Computed values

Ni26IrPt4AuGe30BAs in Pm was studied in r2SCAN meta-GGA, where its volumetric mass density equals 9.32 g/cm^3, its decomposition energy ΔE_d (compound minus competing phases) equals 35 meV atom⁻¹, its cohesive energy equals 4.63 eV/atom and its DOS(E_F) equals 0.28 per eV per atom.

Within r²SCAN+rVV10, CaSnTeO6 in P312 is found to have a volumetric mass density of 5.32 g/cm^3, a decomposition energy ΔE_d (compound minus competing phases) of -13 meV atom⁻¹ and a cohesive energy of 4.82 eV/atom.

Fe2PtGa in F-43m was studied in r2SCAN meta-GGA, where its volumetric mass density equals 11.79 g/cm^3, its decomposition energy ΔE_d (compound minus competing phases) equals 48 meV atom⁻¹, its cohesive energy equals 4.78 eV/atom and its DOS(E_F) equals 0.46 per eV per atom.

Within r2SCAN meta-GGA, SnHPO3 in P-1 is found to have a volumetric mass density of 2.98 g/cm^3, a decomposition energy ΔE_d (compound minus competing phases) of 36 meV atom⁻¹ and a cohesive energy of 4.52 eV/atom.

Within r²SCAN+rVV10, V3Te2 in I4/mmm is found to have a volumetric mass density of 6.83 g/cm^3, a decomposition energy ΔE_d (compound minus competing phases) of 247 meV atom⁻¹, a cohesive energy of 4.22 eV/atom and a DOS(E_F) of 0.42 per eV per atom.

Within revTPSS, Ti3PtAuC2 in P2/m is found to have a volumetric mass density of 10.36 g/cm^3 and a DOS(E_F) of 0.46 per eV per atom.

CsBa2TaNb2O10 in P4/mmm was studied in r2SCAN meta-GGA, where its volumetric mass density equals 6.21 g/cm^3, its decomposition energy ΔE_d (compound minus competing phases) equals -7 meV atom⁻¹ and its cohesive energy equals 6.47 eV/atom.

Ti13Mo6N21 in P-31m was studied in r2SCAN meta-GGA, where its volumetric mass density equals 6.26 g/cm^3, its cohesive energy equals 6.30 eV/atom and its DOS(E_F) equals 0.29 per eV per atom.

Within r2SCAN meta-GGA, CaPbSiO5 in C2/c is found to have a volumetric mass density of 5.67 g/cm^3, a decomposition energy ΔE_d (compound minus competing phases) of 25 meV atom⁻¹ and a cohesive energy of 5.33 eV/atom.

Fe3Al2Si3 in P-1 was studied in r2SCAN meta-GGA, where its volumetric mass density equals 5.31 g/cm^3, its decomposition energy ΔE_d (compound minus competing phases) equals -14 meV atom⁻¹ and its cohesive energy equals 4.69 eV/atom.

Within MS2, Ca4TiSn3O12 in R-3 is found to have a volumetric mass density of 4.77 g/cm^3.

Within r²SCAN+rVV10, GeS in Pbcn is found to have a volumetric mass density of 3.90 g/cm^3, a decomposition energy ΔE_d (compound minus competing phases) of 62 meV atom⁻¹ and a cohesive energy of 3.81 eV/atom. Experiment gives GeS (Pnma) a cohesive energy of 715 kJ/mol, or 3.71 eV per atom (heats of formation). Experiment gives GeS (amorphous) a density of 3.31 g/cm³.

Within r²SCAN+U+rVV10, CrWO6 in P-1 is found to have a volumetric mass density of 5.93 g/cm^3 and a decomposition energy ΔE_d (compound minus competing phases) of 157 meV atom⁻¹.

Sc2Al2C3 in R-3m was studied in r2SCAN meta-GGA, where its volumetric mass density equals 3.54 g/cm^3, its decomposition energy ΔE_d (compound minus competing phases) equals -44 meV atom⁻¹ and its cohesive energy equals 6.04 eV/atom.

KNaSr3Ir8Si8 in I4mm was studied in r2SCAN meta-GGA, where its volumetric mass density equals 8.67 g/cm^3, its decomposition energy ΔE_d (compound minus competing phases) equals 17 meV atom⁻¹, its cohesive energy equals 5.67 eV/atom and its DOS(E_F) equals 0.28 per eV per atom.

Within r2SCAN meta-GGA, Y23Ir20 in P-1 is found to have a volumetric mass density of 10.74 g/cm^3, a decomposition energy ΔE_d (compound minus competing phases) of 18 meV atom⁻¹, a cohesive energy of 6.37 eV/atom and a DOS(E_F) of 0.37 per eV per atom.

Within r2SCAN meta-GGA, Ga-III in I4/mmm is found to have a volumetric mass density of 6.49 g/cm^3, a cohesive energy of 2.71 eV/atom and a DOS(E_F) of 0.335 per eV per atom. Experimentally, Ga (Cmce) has a density of 5.9 g/cm³ (298 K, rounded value) and a cohesive energy of 2.82 eV per atom (heat of atomization).

Ca2CoMoO6 in P21/c was studied in r²SCAN+U, where its volumetric mass density equals 4.76 g/cm^3 and its decomposition energy ΔE_d (compound minus competing phases) equals 4 meV atom⁻¹.

Sn2Nb2O7 in Fd-3m was studied in r²SCAN+rVV10, where its volumetric mass density equals 5.99 g/cm^3, its decomposition energy ΔE_d (compound minus competing phases) equals 142 meV atom⁻¹ and its cohesive energy equals 5.96 eV/atom.

Within r2SCAN meta-GGA, La3GaN in Imma is found to have a volumetric mass density of 6.40 g/cm^3, a decomposition energy ΔE_d (compound minus competing phases) of -35 meV atom⁻¹, a cohesive energy of 4.84 eV/atom and a DOS(E_F) of 0.47 per eV per atom.

PtTh2N2 in P-3m1 was studied in r2SCAN meta-GGA, where its volumetric mass density equals 11.59 g/cm^3, its decomposition energy ΔE_d (compound minus competing phases) equals 37 meV atom⁻¹ and its cohesive energy equals 7.08 eV/atom.

SrIr2O6 in P-31m was studied in r2SCAN meta-GGA, where its volumetric mass density equals 7.46 g/cm^3 and its cohesive energy equals 5.08 eV/atom.

Within DFT-LDA, Sc3HfC2 in P-3m1 is found to have a volumetric mass density of 5.80 g/cm^3, a decomposition energy ΔE_d (compound minus competing phases) of 32 meV atom⁻¹ and a DOS(E_F) of 0.74 per eV per atom.

Within r2SCAN meta-GGA, anglesite (PbSO4) is found to have a volumetric mass density of 6.30 g/cm^3, a decomposition energy ΔE_d (compound minus competing phases) of -141 meV atom⁻¹ and a cohesive energy of 4.44 eV/atom. Experiment gives it a density of 6.35 g/cm³ (α, orthorhombic, 293 K) and a cohesive energy of 2390.4 kJ/mol (298 K).

Within GGA-PBEsol, BaOsO3 in Pm-3m is found to have a volumetric mass density of 9.85 g/cm^3 and a DOS(E_F) of 0.66 per eV per atom.

Mg5RuTe36O78 in P3 was studied in r2SCAN meta-GGA, where its volumetric mass density equals 5.83 g/cm^3, its decomposition energy ΔE_d (compound minus competing phases) equals 14 meV atom⁻¹ and its cohesive energy equals 3.88 eV/atom.

NaTaN2 in Pna21 was studied in r2SCAN meta-GGA, where its volumetric mass density equals 6.20 g/cm^3, its decomposition energy ΔE_d (compound minus competing phases) equals 7 meV atom⁻¹ and its cohesive energy equals 5.76 eV/atom.

Within GGA-PBEsol, BaAl2Si2O8 in P4222 is found to have a volumetric mass density of 2.87 g/cm^3 and a decomposition energy ΔE_d (compound minus competing phases) of 151 meV atom⁻¹. As measured, BaAl2Si2O8 (celsian, C2/c) has a density of 3.37 g/cm³ (given as specific gravity).

Within r²SCAN+U+rVV10, CaNi9O10 in P4/mmm is found to have a volumetric mass density of 6.35 g/cm^3 and a decomposition energy ΔE_d (compound minus competing phases) of 55 meV atom⁻¹.

Ga2Al7 in P4/mmm was studied in r2SCAN meta-GGA, where its volumetric mass density equals 3.68 g/cm^3, its decomposition energy ΔE_d (compound minus competing phases) equals 24 meV atom⁻¹, its cohesive energy equals 3.40 eV/atom and its DOS(E_F) equals 0.36 per eV per atom.

Within r2SCAN meta-GGA, Na2HfMoO6 in P21/c is found to have a volumetric mass density of 5.88 g/cm^3, a decomposition energy ΔE_d (compound minus competing phases) of 88 meV atom⁻¹ and a cohesive energy of 5.75 eV/atom.

Within GGA-PBEsol, Y4Sb3O in P4/nmm is found to have a volumetric mass density of 6.12 g/cm^3, a decomposition energy ΔE_d (compound minus competing phases) of 12 meV atom⁻¹ and a DOS(E_F) of 0.22 per eV per atom.